DFT results

Y2MnO4(AsO4) in I-4m2 was studied in r²SCAN+U, where its cell volume per atom equals 13.1 A^3/atom.
Within r²SCAN+D4, Ag₃BiS₃ in R3c, rhombohedral is found to have a cell volume per atom of 22.1 A^3/atom.
Within r2SCAN meta-GGA, ZrNi4As2 in P42/mnm is found to have a cell volume per atom of 13.2 A^3/atom.
Within r²SCAN+U, MnTiF6 in Fm-3m is found to have a cell volume per atom of 15.7 A^3/atom.